Computed values

Crystal	Space group	Case	Method	Remark	Result
SrSn4S5	I4/m	-	r²SCAN+rVV10	-	net spin moment 0.00 Bohr magnetons per atom
trigonal Ac2O3 (actinium(III) oxide)	P-3m1	-	DFT-r2SCAN	-	computed band-gap energy 4.08 eV
orthorhombic NbZrNaSi2As2	Pmm2	nonmagnetic calculation	DFT-r2SCAN	-	average volume per atom 19.8 A^3/atom
monoclinic AlHg2LiO4	P2/c	-	DFT-r2SCAN	-	heat of formation -1.60 eV per atom
monoclinic Pd4Ni4W3	C2/m	(001) face, nonmagnetic calculation	DFT-r2SCAN	-	work function φ 4.40 eV
monoclinic InRbTe2	C2/c	-	r²SCAN+rVV10	-	average volume per atom 40.6 A^3/atom
NiIn3V4O16	C2/m	-	r²SCAN+U	the magnetic order is undecided	net spin moment 0.04 Bohr magnetons per atom
rhombohedral Nb3ScPb4O13	R3m	-	DFT-r2SCAN	-	average volume per atom 14.4 A^3/atom
VOsBe2	I4/mmm	-	DFT-r2SCAN	-	site magnetic moment (max.) 1.06 μB; magnetisation μ0M 0.00 T; modulus of the electron spin polarization P(EF) 0.00 %; energy of the lowest non-ferromagnetic order relative to the ferromagnetic state -70.7 meV per magnetic atom
arsenopyrite-type iridium pernitride	-	-	r²SCAN+rVV10	-	computed band-gap energy 0.53 eV
vigezzite (calcium metaniobate)	-	-	derived from the study of a defect (r²SCAN, against HSE06's band edges), and from the study of self-trapping (r²SCAN, with the carrier's self-interaction removed)	-	energy to replace an electron hole with H⁺ -2.16 eV
Li3Y7Ge2S8	P1	-	DFT-r2SCAN	-	bulk modulus 59 GPa
monoclinic MgLaSrSbO6	P2_1	-	DFT-r2SCAN	-	bulk modulus 141 GPa
tetragonal Sr4NaSiS4	P-42_1m	-	DFT-HSE06	-	computed smallest direct band-gap energy Eg,dir 1.17 eV; computed Eg^SOC 0.78 eV
orthorhombic Be2CdSe3	Fdd2	-	DFT-r2SCAN	-	net spin moment 0.00 Bohr magnetons per atom
orthorhombic Pt2Ta	Cmcm	(110) face	DFT-r2SCAN	-	surface formation energy 2.44 J m-2